Simulation summary

InB₂As₂Sb in Imm2; r2SCAN; V/N 18.8 Å³ per atom
PtNi in R-3m, with the lattice vectors of CuNi; PBEsol (remark: without LO-TO splitting); maximum zone-center phonon frequency (no LO-TO splitting) 372 cm-1
CoNiP in P4/nmm; N12 (remark: without LO-TO splitting); maximum zone-center phonon frequency (no LO-TO splitting) 496 cm-1
ordered MnS₀.₅Te₀.₅ in Pmn2₁, at a pressure of 1.5 GPa; PET-OMat-S (machine-learned potential); V/N 25.5 Å³ per atom
YAl2B2N5 in Imm2; PBEsol (remark: doubtful); orientationally averaged electronic relative permittivity εr,∞ 6.617; isotropically averaged refractive index n(λ → ∞) 2.572
LaYO3 in R-3; r2SCAN; a 5.987 Å; c 15.51 Å; density ρ 5.708 g/cm³; mean nearest-neighbour (NN) spacing 2.280 Å
ScNbCo₄ in F-43m; AM05 (remark: doubtful: it includes the strain energy of another functional's geometry); E_form -0.23 eV per atom
KRbMg₃GeP₄ in P2, uniaxial [001] strain of +1.2%; HSE06; V/N 25.6 Å³ per atom
MgHg3SeTe3 in R3m, +1.6% biaxial strain in the (0001) plane, other dimensions held; HISS; theoretical direct band gap 0.475 eV; elastic strain energy 5.410 meV per atom; avg. in-plane stress (+ = tension) 1.593 GPa
KTlLi₄Nb₂S₈ in Pm; PBEsol; frequency of the lowest Γ-point optical mode (negative values denote imaginary frequencies) -25.54 cm-1; orientationally averaged electronic relative permittivity εr,∞ 4.112; isotropically averaged refractive index n(λ → ∞) 2.028
Zr₄N in Cmmm; MACE-MPA-0 (machine-learned potential); V/N 19.4 Å³ per atom
Pt3HgO6 in Cmmm; HLE17; theoretical VBM–CBM gap 0.21 eV